First-principles data

Within r²SCAN, Ba2GaSn3 (P3m1, #156) is found to have a formation energy of -0.67 eV/atom.

Within r2SCAN+rVV10, CdGe2I6 (P-31m, #162) is found to have a formation energy of -0.44 eV/atom.

SrGe2O5 (Pbam) was studied in HSE06, where its formation energy equals -2.08 eV/atom.

W2N (ditungsten nitride) (P63/mmc, #194) was studied in rev-vdW-DF2, where its formation energy equals -0.31 eV/atom. In experiments on W2N (face-centred cubic, Fm-3m), the formation enthalpy is -17.2 kcal/mol.

ScNb2O6 (P42/mnm, #136) was studied in r²SCAN, where its formation energy equals -3.12 eV/atom.

Within r2SCAN+U, CrTiO4 (I41/amd, #141) is found to have a formation energy of -2.41 eV/atom.

Mg2Pt2Ga (Immm) was studied in r²SCAN, where its formation energy equals -0.84 eV/atom.

Within r2SCAN+rVV10, CuZnAlTe3 (Cm) is found to have a formation energy of -0.43 eV/atom.

CaVSi2O6 (C2/c, #15) was studied in r2SCAN+U+rVV10, where its formation energy equals -3.07 eV/atom.

Within HSE06, Cd2P3Cl (C2/c) is found to have a formation energy of -0.45 eV/atom.

B2 YRh (Pm-3m) was studied in r²SCAN, where its formation energy equals -0.87 eV/atom. Experiment gives it a formation enthalpy of -152 kJ/mol (298 K, high temperature calorimetry).

Sc2Rh3Au3 (P4mm) was studied in r²SCAN, where its formation energy equals -0.70 eV/atom.

Within r2SCAN+rVV10, Ba2Ta2O7 (Cmcm) is found to have a formation energy of -3.35 eV/atom.

perovskite calcium zirconium sulfide (Pnma, #62) was studied in r²SCAN, where its formation energy equals -2.04 eV/atom.

LuCuS2 (P63/mmc) was studied in r²SCAN, where its formation energy equals -1.47 eV/atom.

Within r²SCAN, Cu2HfIn (Fm-3m, #225) is found to have a formation energy of -0.22 eV/atom.